Within LDA, Sc$_2$SbSe (space group R$\bar{3}$m) (-1.2% isotropic strain within the (11$\bar{2}$0) plane) is found to have a density of states within about 0.2 eV of the Fermi level of 0.498 states/eV per atom and a mean Fermi velocity of 4.823 10⁵ m/s.
Within LAK, Sc$_3$InN$_4$ (space group Pm$\bar{3}$m) is found to have a volume of 12.0 Å³ per atom.
Mg$_2$GaVO$_6$ (space group R3) was studied in DSH, where its computed smallest direct gap equals 4.540 eV.
Mn2Co4AlSn (space group R-3m) was studied in optB88-vdW, where its density of states within about 0.2 eV of the Fermi level equals 0.425 states/eV per atom, its spin polarisation near the Fermi level equals 82.15 % and its largest spin moment on one atom equals 2.881 μB.
Mg3VRh4 (space group R-3m) was studied in PBEsol, where its density of states within about 0.2 eV of the Fermi level equals 0.436 states/eV per atom.
Sc2RuPd (space group Fm-3m) was studied in OFR2, where its density of states within about 0.2 eV of the Fermi level equals 0.347 states/eV per atom and its mean Fermi velocity equals 4.882 10⁵ m/s.
Within WC, Mo5Pd (space group P4/mmm) is found to have a density of states within about 0.2 eV of the Fermi level of 1.063 states/eV per atom.
Within evGW0@r2SCAN, AlB$_5$N$_4$P$_2$ (space group P$\bar{6}$m2) is found to have a computed smallest direct gap of 1.869 eV.